Simulation summary

[r2SCAN+rVV10] a free-standing (111) film of 5 cation layers cut from cubic (Fm-3m) ZrO2, with 2 H2O taken up on each face per 45 Å² cell (remark: not checked against measurements; the film left that phase as it relaxed, and what it became depends on the search; sensitive to the arrangement of H): avg. O bond length (O CN = 3, higher-E_vac side) = 2.14 Å, average net Bader charge of O with 3 cation neighbors at the face with the higher E_vac = -1.33 e, avg. O bond length (O CN = 4, higher-E_vac side) = 2.26 Å, average net Bader charge of O with 4 cation neighbors at the face with the higher E_vac = -1.35 e, average bond length of 1-fold cation-coordinated OH at the termination with the higher vacuum level = 2.01 Å, average Bader charge of OH bonded to 1 cation on the surface with the higher vacuum level = -0.65 e
[r2SCAN+rVV10] isolated slab with 5 metal-atom layers built from bulk P21/c HfO2 in the (111) orientation, with 6 H2O taken up on each face per 49 Å² cell (remark: not checked against measurements): mean bond length of surface oxygen with 3 cation neighbours = 2.10 Å, average Bader charge of 3-fold coordinated surface O = -1.31 e, mean bond length of surface oxygen with 4 cation neighbours = 2.17 Å, average Bader charge of 4-fold coordinated surface O = -1.35 e, average metal–OH bond length of surface μ_1-OH = 2.16 Å, average q_Bader of surface OH bound to 1 cation = -0.69 e